Simulation summary

tetragonal Rb2ZrCl4Br2 (101) in I4/m, #87 (17.9 Å film) was studied in DFT-PBEsol, where its VBM depth below vacuum equals 6.6 eV.

Within HISS, rhombohedral Ti2NbTa2C5 in R-3m, #166 is found to have a density of states within about 0.4 eV of the Fermi energy of 0.221 states/eV per atom.